{"formula": "orthorhombic K₂LiInAs₂", "sg": "Cmce", "xc": "r²SCAN", "theoretical band gap [eV]": 1.14}
{"formula": "Cs₂TlMnCl₆", "case": "(110) thin film, ≈8-Å-thick layer, indices in the ordered crystal's lattice basis", "xc": "HSEsol", "theoretical band gap [eV]": 1.51}
{"formula": "monoclinic Bi₂Sb₄SeTe₈", "sg": "Cm", "case": "2D sheet, layer count 1", "xc": "PBEsol+D3", "theoretical band gap [eV]": 0.73}
{"formula": "monoclinic Hf₃Se₄Te₂", "sg": "C2/m", "case": "2D sheet, N = 2 layers", "xc": "TM", "remark": "doubtful: the gap is so narrow that the bands may be crossed or inverted", "theoretical band gap [eV]": 0.08}
{"formula": "(101̄0)-oriented hexagonal Sc₂Co₃Ga surface", "sg": "P6₃/mmc", "case": "film thickness 4.3 Å", "xc": "HISS", "theoretical band gap [eV]": 0.00}
{"formula": "VTi3C3N", "sg": "R3m", "case": "(11-20) surface, 4.5 Å film", "xc": "HISS", "theoretical band gap [eV]": 0.00}
{"formula": "tetragonal MgAlGaSnAs₄", "sg": "I4̄", "xc": "PBEsol", "theoretical band gap [eV]": 0.69}
{"formula": "(110)-oriented tetragonal ordered PdGe₀.₅Si₀.₅ surface", "sg": "P4mm", "case": "film thickness 19.3 Å", "xc": "HISS", "theoretical band gap [eV]": 0.00}
{"formula": "(100)-oriented tetragonal BaIrPtGa₂ surface", "sg": "P4/nmm", "case": "film thickness 10.9 Å", "xc": "HSE06", "theoretical band gap [eV]": 0.00}
{"formula": "orthorhombic InBi", "sg": "Pmmn", "xc": "HSE06", "theoretical band gap [eV]": 0.00}
{"formula": "(100)-oriented tetragonal TaRh₂Al surface", "sg": "I4/mmm", "case": "film thickness 6.1 Å", "xc": "LDA", "theoretical band gap [eV]": 0.00}
{"formula": "ZrNbRu2", "sg": "Fm-3m", "case": "(110) surface, 6.7 Å film", "xc": "PBEsol", "theoretical band gap [eV]": 0.00}
{"formula": "CuC2NH2Br", "sg": "P-1", "xc": "TASK", "theoretical band gap [eV]": 1.16}
{"formula": "monoclinic MnAlB", "sg": "C2/m", "xc": "r²SCAN", "remark": "doubtful: the gap is so narrow that the bands may be crossed or inverted", "theoretical band gap [eV]": 0.09}
{"formula": "(101̄1)-oriented rhombohedral La₂Al₂Se surface", "sg": "R3̄m", "case": "film thickness 14.9 Å", "xc": "HSE06", "theoretical band gap [eV]": 0.00}
{"formula": "monoclinic Pt₅Se₂S₂", "sg": "Pc", "xc": "PBEsol", "theoretical band gap [eV]": 0.00}
{"formula": "(110)-oriented tetragonal LaYAgAl surface", "sg": "P4mm", "case": "film thickness 10.1 Å", "xc": "PBEsol", "theoretical band gap [eV]": 0.00}
{"formula": "CrSb3S8", "sg": "R-3m", "case": "sheet, 2 layers", "xc": "HSE06", "theoretical band gap [eV]": 0.00}
{"formula": "(100)-oriented tetragonal Zr₄Ru surface", "sg": "I4/m", "case": "film thickness 11.7 Å", "xc": "HSE06", "theoretical band gap [eV]": 0.00}
{"formula": "(101)-oriented tetragonal V₅W₄Ru surface", "sg": "P4/mmm", "case": "film thickness 8.9 Å", "xc": "HSE12s+SOC", "theoretical band gap [eV]": 0.00}
{"formula": "tetragonal SrAc₂S₂H₄", "sg": "I4/mmm", "xc": "HSEsol", "theoretical band gap [eV]": 2.06}
{"formula": "(010)-oriented orthorhombic MgCdZnSe₃ surface", "sg": "Imm2", "case": "film thickness 4.2 Å", "xc": "PBEsol+D3", "theoretical band gap [eV]": 2.44}
{"formula": "orthorhombic Sc₅Rh₆Ga", "sg": "Immm", "xc": "HSE06", "theoretical band gap [eV]": 0.00}
{"formula": "(110)-oriented tetragonal LaCoPdSb₂ surface", "sg": "P4/nmm", "case": "film thickness 6.8 Å", "xc": "HSE06", "theoretical band gap [eV]": 0.00}